C5H5BO4 (P21/c), +1.2% biaxial strain in the (001) plane | rVV10 | electron effective mass: 5.76 m_0
FeCoO4 (#44), keeping the FeIrO4 lattice | HSE06 | net magnetization: 0.2 μB per atom
fluorite-type lead dioxide | r²SCAN | DOS near E_F (about ±0.2 eV): 0.256 states/eV per atom | mean Fermi velocity ⟨v_F⟩: 2.118 10⁵ m/s
C7H9N (#15), at 3 GPa | PET-MAD-S 1.6+D3(BJ) (machine-learned potential) (remark: without LO-TO splitting) | highest-frequency Γ mode without LO–TO splitting: 3174 cm⁻¹
YGe2 (#139) | PET-OMAD-S (machine-learned potential) | average volume per atom: 20 Å³/atom
β-diniobium carbide (#162) | PBEsol | average volume per atom: 14 Å³/atom
TaP2 (P6/mmm) | vdW-DF-C09 | DOS near E_F (about ±0.2 eV): 0.640 states/eV per atom | mean Fermi velocity ⟨v_F⟩: 6.980 10⁵ m/s
Sc2ZnSnN4 (#6) | mBEEF | electron effective mass: 0.21 m_0
BaSrNH (#8), biaxially strained by -2% in the (010) plane | r²SCAN | average volume per atom: 21 Å³/atom
PuGe2 (#15), uniaxially strained by +2.25% along [001] | LDA (remark: doubtful: the cells may differ in a second way, such as a distortion that only some of them made, so their differences needn't come from the stated change) | DOS near E_F (about ±0.4 eV): 2.200 states/eV per atom
TiFeCo4 (#216) | PET-OMat-S (machine-learned potential) | minimum optical phonon frequency ω_min at the Γ point (imaginary modes negative): 76.01 cm⁻¹
Sc3As2Se (#194), uniaxially strained by +1.5% along [0001] | PET-OMat-S (machine-learned potential) | average volume per atom: 21 Å³/atom
TaP (I41md), -1% uniaxial strain along [001] | HSE06 | strain energy E_s: 1.142 meV per atom | uniaxial stress σ (positive in tension): -2.395 GPa
HfZr2VN4 (Cm), +1.5% uniaxial strain along [100] | HISS | theoretical electronic band gap: 0.0 eV
cinnabar-type mercury telluride, uniaxial ε_[0001] = -3.6%, ε_⊥ = 0 | HSE06 | theoretical lowest direct bandgap: 1.163 eV | median energy of optical excitations: 3.547 eV | strain energy E_s: 4.328 meV per atom | uniaxial stress σ (positive in tension): -1.205 GPa [measured: unstrained HgTe (zincblende, F-43m): band gap = 0.0 eV (298 K, zero-gap, direct)]
stannite Cu2HgSnSe4 (#121), biaxially strained by -1.2% in the (001) plane | r²SCAN | strain energy E_s: 1.445 meV per atom | average in-plane normal stress (+ tensile, − compressive): -0.727 GPa